First-principles data

When Zr₂Ni₃Ir (R3̄m) is calculated with PET-OMat-S (machine-learned potential) (remark: doubtful: the cell and its end members may not have kept one structure), the energy relative to the composition-weighted average of ZrNi₂ and ZrIr₂ in their Fd3̄m forms is -76.37 meV/atom.